DFT results

According to DFT-LDA, monoclinic Ta₃B₂Si (C2/m) has a volume of 13.2 Å³ per atom.
At the r²SCAN+rVV10 level, rhombohedral GST124 (GeSb₂Te₄) (R3m) shows a volume of 31.3 Å³ per atom.
At the rev-vdW-DF2 level, trigonal PtSSe (P3m1) shows a volume of 19.2 Å³ per atom.
At the GFN1-xTB (tight binding) level, cubic Al₄AsP₃ (P4̄3m) shows a volume of 21.4 Å³ per atom.
At the PET-OMAD-S (machine-learned potential) level, tetragonal niobium phosphide (NbP) (I4₁md) shows a volume of 15.6 Å³ per atom.
At the GGA-PBEsol level, cubic Li₃TlTe₃ (Pm3̄m) shows a volume of 29.8 Å³ per atom.
At the r²SCAN+rVV10 level, HfWO5 (Pm) shows a volume of 13.4 Å³ per atom.
At the GGA-PBEsol level, trigonal Cs₄BaNa₇ (P3̄m1) shows a volume of 54.0 Å³ per atom.
At the EAM (force field) level, Cu3PtAl12 (Im-3m) shows a volume of 15.5 Å³ per atom.
At the GGA-PBEsol level, L11 NiCu shows a volume of 10.8 Å³ per atom.
At the MACE-MPA-0 (machine-learned potential) level, orthorhombic GaBO₂S (Ima2) shows a volume of 14.1 Å³ per atom.
At the GGA-PBE level, tetragonal BaCuCoAs₂ (I4̄m2) shows a volume of 20.8 Å³ per atom.
At the PET-OMat-S (machine-learned potential) level, monoclinic Pt₃NiSi₄ (Pm) shows a volume of 14.5 Å³ per atom.
According to MACE-MPA-0+D3(BJ) (machine-learned potential), rhombohedral Sb₂SSeTe (R3m) has a volume of 26.6 Å³ per atom.
At the PET-OMAD-S (machine-learned potential) level, cubic Hg₃SI (Pm3̄m) shows a volume of 29.0 Å³ per atom.
According to EAM (force field), cubic PtAg₃ (Pm3̄m) has a volume of 15.9 Å³ per atom.